First-principles data

Formula & Space group & System & Theory & Remark & Substitutional energy [eV] \\
\hline
In₆Pd & P4/mmm & point defect Ga_In (site 1 of 3), 1-in-24 replacement & DFT (PBEsol) & - & 0.1 \\
Co₇Hf₄Ge₆ & Im-3m & vanadium on the Co site (6-fold site), 1-in-14 replacement & r2SCAN+rVV10 & - & 0.0 \\
Bi₂Si₃O₉ & P6₃/m & point defect Zn_Bi, 1-in-4 replacement & DFT-LDA & doubtful: it includes the strain energy of another functional's geometry & 2.4 \\
Ca2NbNi3As4 & C222 & Pb substituting for As (site 3 of 3), 1 in 12 & r2SCAN meta-GGA & - & 2.0 \\
NaScPb2O6 & R3 & In substituting for Pb (site 1 of 2), 1 in 6 & HSE06 hybrid DFT & doubtful: it includes the strain energy of another functional's geometry & 0.1 \\
Ni₃Cs₂S₄ & P6₃/mmc & point defect Br_S (site 1 of 2), 1-in-16 replacement & HSE06 hybrid DFT & doubtful: it includes the strain energy of another functional's geometry & 1.0 \\
Zr₅HfN₆ & P-6m2 & point defect Pb_Zr (site 1 of 3), 1-in-20 replacement & r2SCAN+SOC & - & 7.3 \\
SnAu₂BaS₄ & I222 & point defect P_S, 1-in-16 replacement & r2SCAN meta-GGA & - & 1.6 \\
GaIn₄P₂Sb₃ & P1 & point defect Al_In (site 1 of 4), 1-in-16 replacement & PET-OMat-S (machine-learned potential) & - & -0.4 \\
wadsleyite (Mg₂SiO₄) & - & point defect Cr_Si, 1-in-4 replacement & HSE06 hybrid DFT & - & 3.5 \\
Hf2Ni3Cu4 & C2/m & Mn substituting for Hf, 1 in 8 & MACE-MPA-0 (machine-learned potential) & - & 1.6 \\
La2MoO6 & I41/acd & Co substituting for Mo, 1 in 4 & r2SCAN+rVV10 & doubtful: it includes the strain energy of another functional's geometry & 7.9 \\
Ir₄TiLa₂Ge₃ & C222 & point defect Co_Ir (site 1 of 3), 1-in-12 replacement & MACE-MPA-0 (machine-learned potential) & - & 0.7 \\
Sn₄CoSc & Fmmm & point defect Rh_Co, 1-in-4 replacement & r2SCAN meta-GGA & - & -1.5 \\
epsilon-In₂S₃ & - & point defect Ti_In, 1-in-16 replacement & DFT (PBEsol) & - & -1.6 \\
ZnLaSi & P6₃/mmc & point defect Ge_Si, 1-in-12 replacement & DFT (PBEsol) & - & -0.2 \\
ZnIrMg₄ & I4/mcm & point defect Co_Ir, 1-in-8 replacement & HSE06 hybrid DFT & - & 2.4 \\
IrBaO₅ & P-1 & point defect Ni_Ir, 1-in-4 replacement & r2SCAN meta-GGA & doubtful: the cells may be in different spin or electronic states, so their differences needn't come from the stated change & 3.2 \\
In₂Pd₉Sb & P4/mmm & point defect Zn_In, 1-in-8 replacement & r2SCAN meta-GGA & - & 0.8 \\
In₅Ag₂ & I4/mmm & point defect Ge_In (site 2 of 3), 1-in-25 replacement & HSE06 hybrid DFT & - & 0.5 \\
TaWSSe3 & P3m1 & Bi substituting for W (next to 6 Se), 1 in 6 & HSE06+D3(BJ) & - & 4.7 \\
ZrAu & P4/nmm & Pd substituting for Au, 1 in 16 & MACE-MPA-0 (machine-learned potential) & - & -0.2 \\
Ba2ZrSnO6 & Fm-3m & Se substituting for O, 1 in 24 & r2SCAN meta-GGA & - & 5.5 \\
delafossite InCuO₂ & - & point defect Ru_Cu, 1-in-7 replacement & DFT (PBEsol) & - & 2.9 \\
InAuTe₂ & P2₁ & point defect Sb_Te (4-fold site), 1-in-16 replacement & DFT (PBEsol) & - & 0.6 \\
Sn₂Ge₉Si & P3m1 & point defect In_Ge (site 7 of 9), 1-in-36 replacement & DFT-LDA & doubtful: it includes the strain energy of another functional's geometry & 0.4 \\
SnHf₃O₈ & P2 & vanadium on the Hf site (site 1 of 3), 1-in-6 replacement & r2SCAN+D3(BJ) & - & 4.1 \\
ordered MoGe₀.₇₅Si₁.₂₅ & P4mm & point defect Nb_Mo (site 4 of 4), 1-in-16 replacement & HSE06 hybrid DFT & - & 0.0 \\
T′-phase CuLa₂O₄ & - & point defect Ir_Cu, 1-in-5 replacement & optB88-vdW & doubtful: it includes the strain energy of another functional's geometry & 0.6 \\
Ta₂TiZrN₄ & Pmm2 & point defect Hf_Ti, 1-in-4 replacement & BEEF-vdW & doubtful: it includes the strain energy of another functional's geometry & -0.2 \\
Co2ZrSi2 & I4/mmm & Ge substituting for Co, 1 in 10 & DFT (PBEsol) & - & 2.3 \\
ZnGaInO₄ & R3m & point defect As_Ga, 1-in-4 replacement & DFT (PBEsol) & doubtful: two programs disagree under PBEsol & 3.3 \\